With r2SCAN+rVV10, we obtain for a short-circuited V(110)/Hf$_{0.5}$Zr$_{0.5}$O$_{2}$(001)/V(110) capacitor with a polar Pca2_1 film (8 cation planes thick, ordered alloy, bcc V strained to fit the film, abrupt single-domain model, polarization counted from cubic fluorite, at the interface that the polarization points away from) (remark: not checked against measurements) an areal number density of film Hf to electrode V contacts of 15.1 per nm², a min. contact length (film Hf to electrode V) of 2.77 angstrom and an avg. contact length, film Hf to electrode V of 3.41 angstrom.